Calculated properties

Y3RhIr2Ga2Sn (Amm2); r2SCAN; field gradient Vzz (Rh): 5.09 ×10²¹ V/m²; field gradient's asymmetry (Rh): 0.84; field gradient Vzz (Ga): 1.82 ×10²¹ V/m²; field gradient's asymmetry (Ga): 0.39; quadrupole coupling size (Ga): 7.53 MHz; highest NQR line (Ga): 3.86 MHz
Th4GeAsSe2 (P2/m); r2SCAN+rVV10; volume: 26.8 Å³/atom
La5Al4 (C2/m); r2SCAN (remark: metallic, and in good metals electrons carry most of the heat); bulk over shear modulus: 1.84; longitudinal sound speed: 3.75 km/s; transverse sound speed: 2.10 km/s; mean sound speed: 2.34 km/s; Debye temperature: 229 K; minimum lattice thermal conductivity: 0.48 W/(m K)
La4IrAsSe2 (P2/m); r2SCAN+rVV10; reflectance (450 nm): 37 %; reflectance (550 nm): 34 %; reflectance (633 nm): 30 %; reflectance (650 nm): 29 %